* CaZnSiGeN4 [I-4]: MACE-MPA-0 (machine-learned potential) shear modulus (Hill average) 65.46 GPa, Young's modulus (Hill average) 171.6 GPa, elastic constant C11 267.9 GPa, elastic constant C12 88.86 GPa, elastic constant C13 132.3 GPa, elastic constant C33 152.9 GPa
* HfB12 [Fm-3m], (001) surface, 7.3 Å film: DFT (r2SCAN) density of states within about 0.2 eV of the Fermi level 0.203 states/eV per atom
* HfZr2Ag [P4/mmm]: SevenNet-0 (machine-learned potential) (remark: doubtful: it relaxed to a cell whose proportions differ from the given one's by over 8%) bulk modulus 104 GPa
* La3ZrO [Pm-3m], V_Zr⁰ defect, 40-atom cell, from the pure elements: DFT (PBEsol) formation energy 0.55 eV
* Y3C [Immm]: r2SCAN-L density of states within about 0.4 eV of the Fermi level 1.093 states/eV per atom
* In3GaAl2P6 [Cm], V_Al⁰ defect (site 1 of 2), 36-atom cell: DD-RSH-CAM (remark: doubtful: a hybrid seldom loses a moment, so this one has probably kept a false state from its start) theoretical widest gap near the Fermi level 0.943 eV, theoretical gap between filled and empty levels 0.000 eV, net spin moment of the cell 0.000 μB, largest spin moment on one atom 0.000 μB
* CsCl-type RuAl, Sb_Ru defect, 1 in 16: HISS density of states within about 0.4 eV of the Fermi level 0.317 states/eV per atom
* TiAg3 [Fm-3m]: PBEsol+DMFT largest lasting moment of a d shell in the paramagnet 0.569 μB, largest instantaneous moment of a d shell 1.810 μB, mass enhancement of the quasiparticles 1.415